We ran r2SCAN on Nb2TiBaN4 (P4/nmm, tetragonal) and found that its E_f is -1.29 eV/atom.

We ran r2SCAN on HgCdAs2P2 (P41) and found that its E_f is -0.06 eV/atom.

When Zr8Al4C11 (R-3m) is calculated with r2SCAN, the E_f is -0.77 eV/atom.

We ran HSE06 on TiGe7O16 (Fmmm, orthorhombic) and found that its E_f is -1.87 eV/atom.

We ran r2SCAN on InMg2LiS4 (P2/m, monoclinic) and found that its E_f is -1.34 eV/atom.

We ran r2SCAN on Zn4Si10O23F2 (C2, monoclinic) and found that its E_f is -2.76 eV/atom.

We ran r2SCAN on NiSiTe (Pbca, orthorhombic) and found that its E_f is -0.18 eV/atom.

When V3TiO (P4/nmm, tetragonal) is calculated with r2SCAN, the E_f is -1.13 eV/atom.

When Ta2O5 (C2, monoclinic) is calculated with r2SCAN+rVV10, the E_f is -2.73 eV/atom. In the lab, Ta2O5 (phase not stated) shows a formation enthalpy of -2100 kJ/mol, or -3.1 eV/atom (298 K).

When ordered KGa0.5Al0.5Sn2 (Cc, monoclinic) is calculated with r2SCAN, the E_f is -0.21 eV/atom.

When Hg2K (Imma, orthorhombic) is calculated with r2SCAN, the E_f is -0.30 eV/atom. As measured, Hg2K (Imma) has a formation enthalpy of -20 kcal/mol (298 K).

We ran r2SCAN+rVV10 on InK2RbAs2 (Cmce, orthorhombic) and found that its E_f is -0.58 eV/atom.